First-principles data

1. L10 NiFe, (110) surface plane, film thickness 5.2 Å: DFT (PBEsol) vacuum work function 4.8 eV
2. SnSiS2Se2 (Pm), sheet, 1 layer: r2SCAN+D3(BJ) (remark: doubtful) ionisation energy 5.9 eV
3. Sr, slab model of the (311) surface, roughly 8 angstroms thick: DFT (PBEsol) vacuum work function 2.5 eV
4. MgCd2Te3 (P3m1), Sb substituting for Te (next to 4 Cd), 1 in 12: r2SCAN meta-GGA (remark: doubtful: the moment doesn't fit the electron count, so bands are partly filled on this k-mesh) total magnetization of the cell 0.778 μB, largest atomic spin magnetic moment 0.179 μB
5. LuSi2 (P6/mmm), (11-20) surface plane, film thickness 8.2 Å: DFT (PBE) surface energy γ 0.6 J m-2
6. tetragonal BaTiO3, neutral O vacancy defect (next to 1 Ti), supercell size: 30 atoms: DFT (PBEsol) max. displacement of host atoms 0.322 angstrom
7. LaScSb (I4/mmm), (100) surface plane, film thickness 4.5 Å: DFT (PBEsol) calculated electronic band gap 0.0 eV
8. tetragonal CuI, two-dimensional structure, 3 ML: GLLB-SC effective mass of electrons 0.27 m0
9. LiNbO3-type ZnGeO3 (R3c): PET-OMAD-S (machine-learned potential) average volume per atom 10 Å³ per atom
10. HfZr2N3 (P-3m1): PET-OMat-S (machine-learned potential) C44 161.8 GPa, Hill-averaged Poisson ratio 0.268, longitudinal sound speed in the polycrystalline material 6.689 km/s, v_t (polycrystal) 3.764 km/s, Debye temperature derived from elastic moduli 544.9 K
11. Cs2RbGa9 (I-4m2): PET-OMat-S (machine-learned potential) shear modulus (VRH average) 21.47 GPa, Hill-averaged Young's modulus 51.51 GPa, C11 59.81 GPa, C12 9.82 GPa, C13 13.83 GPa, C33 63.09 GPa
12. TiNbW2Al12 (Fmmm), substitutional Ga impurity at the Al site (next to 8 Al, 1 Nb, 1 Ti and 2 W), substitution level 1/24: DFT (PBEsol) unit-cell edge length a 7.582 angstrom, b-axis length 7.615 angstrom, c 16.78 angstrom, mean distance between the dopant and its 12 nearest neighbours 2.785 angstrom, change in cell volume per atom -0.145 %
13. α-CuInSe2, (110) surface plane, film thickness 4.2 Å: SevenNet-l3i5+D3(BJ) (machine-learned potential) surface energy γ 0.5 J m-2
14. TiVSi4 (Amm2): DFT (PBEsol) (remark: doubtful: it includes the strain energy of another functional's geometry) E_f -0.5 eV per atom
15. ordered Mg0.5Zn0.5Si0.5Ge0.5O3 (R3), neutral Ge-on-Mg antisite, supercell size: 40 atoms: HSE06@PBE calculated maximum gap around the Fermi energy 2.925 eV, calculated energy of the lowest unoccupied state relative to the highest occupied state 2.925 eV
16. WSiC2 (P3m1): DFT (PBE) average DOS within approximately ±0.4 eV of the Fermi level 0.339 states/eV per atom